DFT results

Task: estimate the DFT-PBE result for the (11-20) surface of ZnSiN2 (space group P3m1) (9.2 Å film).
Answer: surface energy σ 0.9 J/m2

Task: estimate the DFT-r2SCAN result for the NiAs-type BiNi(11-20) surface (space group P6₃/mmc, No. 194) (6.2 Å film).
Answer: surface energy σ 0.9 J/m2

Task: estimate the PET-OMat-S (machine-learned potential) result for the (110) surface of zinc-blende GaP (space group F-43m) (7.7 Å film).
Answer: surface energy σ 0.7 J/m2
Measurements on it find a surface energy of 1.9 J/m² (zinc-blende, (110) face).

Task: estimate the DFT-PBE result for the zincblende GaSb(110) surface (space group F-43m, No. 216) (12.8 Å film) (remark: doubtful: it includes the strain energy of another functional's geometry).
Answer: surface energy σ 0.4 J/m2

Q: What does DFT-r2SCAN give for the monoclinic SnAl₃Y₂Si(010) surface (space group Cm, No. 8) (4.1 Å film) (remark: doubtful: it includes the strain energy of another functional's geometry)?
A: The surface energy σ is 1.1 J/m2.

Task: estimate the PET-OMat-S (machine-learned potential) result for the tetragonal ordered In₀.₅Ga₀.₅Bi(001) surface (space group P-4m2, No. 115) (9.6 Å film).
Answer: surface energy σ 0.2 J/m2

Task: estimate the SevenNet-l3i5 (machine-learned potential) result for the (010) surface of Sr3As4 (space group Fdd2) (13.3 Å film).
Answer: surface energy σ 0.4 J/m2

Task: estimate the PET-OMat-S (machine-learned potential) result for the tetragonal Mn₂BaP₂(101) surface (space group I4/mmm, No. 139) (10.8 Å film).
Answer: surface energy σ 1.1 J/m2

Task: estimate the DFT-r2SCAN result for the (11-20) surface of Ta2CS (space group R-3m) (4.9 Å film).
Answer: surface energy σ 2.0 J/m2

Q: What does DFT-PBE give for the tetragonal Al₂NiRu(110) surface (space group P4/mmm, No. 123) (8.4 Å film) (remark: doubtful: it includes the strain energy of another functional's geometry)?
A: The surface energy σ is 1.9 J/m2.

Task: estimate the revPBE result for the rhombohedral NbTaLi₂O₆(11-20) surface (space group R-3, No. 148) (10.4 Å film) (remark: doubtful: it includes the strain energy of another functional's geometry).
Answer: surface energy σ 0.7 J/m2

Q: What does DFT (LDA) give for the (10-10) surface of wurtzite MgSe (space group P63mc) (3.7 Å film) (remark: doubtful: it includes the strain energy of another functional's geometry)?
A: The surface energy σ is 0.5 J/m2.

Task: estimate the DFT-PBE result for the hexagonal TiGe(0001) surface (space group P6₃/mmc, No. 194) (12.7 Å film).
Answer: surface energy σ 1.2 J/m2

Q: What does PET-OMat-S (machine-learned potential) give for the orthorhombic NiCoGeSi(110) surface (space group Pmm2, No. 25) (8.9 Å film) (remark: doubtful)?
A: The surface energy σ is 0.9 J/m2.

Task: estimate the DFT-PBEsol result for the tetragonal Ti₄CN(100) surface (space group I-4m2, No. 119) (6.2 Å film).
Answer: surface energy σ 2.1 J/m2

Task: estimate the DFT-PBEsol result for the (110) surface of MgPb4SnS6 (space group P2/m) (10.8 Å film) (remark: doubtful: it includes the strain energy of another functional's geometry).
Answer: surface energy σ 0.5 J/m2